Calculated properties

r2SCAN gives the (010) face of ScSbO4 (P21/c, No. 14) a surface energy of 1.42 J/m2.
r2SCAN gives the (100) face of LaNiN (P42/mmc, No. 131) (no spin) a surface energy of 1.55 J/m2.
r2SCAN+rVV10 gives the (2-1-13) face of LiTaI6 (R-3, No. 148) a surface energy of 0.21 J/m2.
r2SCAN gives the (11-22) face of NiAs-type AuSn a surface energy of 0.66 J/m2.
r2SCAN+rVV10 predicts that the (102) face of CdIn (P4/nmm, No. 129) has a surface energy of 0.57 J/m2.
r2SCAN gives the (001) face of ordered Ge0.0625Si0.9375C (P-42m, No. 111) (remark: may be polar) a surface energy of 3.39 J/m2.
r2SCAN+rVV10 gives the (010) face of SbOCl2 (Fddd, No. 70) a surface energy of 0.11 J/m2.
r2SCAN predicts that the (01-18) surface of CaNd3Te4 (R-3m) has a surface energy of 0.42 J/m2.
r2SCAN gives the (10-17) face of Cs2Sn2O3 (R-3m, No. 166) a surface energy of 0.36 J/m2.
r2SCAN predicts that the (112) face of MoTc4Si3 (C2/m, No. 12) has a surface energy of 2.31 J/m2.
r2SCAN predicts that the (001) face of CaCoN (P42/mmc, No. 131) (remark: may be polar) has a surface energy of 1.70 J/m2.
r2SCAN gives the (111) face of bixbyite Y2O3 a surface energy of 1.07 J/m2. When Y2O3 (cubic, Ia-3) is measured, the mean surface energy is 1.66 J/m² (surface enthalpy).
r2SCAN+rVV10 gives the (10-2) face of Sn8Si4TeSe5S10 (P1, No. 1) a surface energy of 0.21 J/m2.
r2SCAN predicts that the (111) face of baddeleyite TiO2 has a surface energy of 1.11 J/m2. When TiO2 (rutile, P42/mnm) is measured, the mean surface energy is 2.2 J/m² (anhydrous surface).
r2SCAN predicts that the (101) surface of Pd2S (P42/nnm) has a surface energy of 0.09 J/m2.
r2SCAN predicts that the (110) face of TaNS (P213, No. 198) has a surface energy of 1.03 J/m2.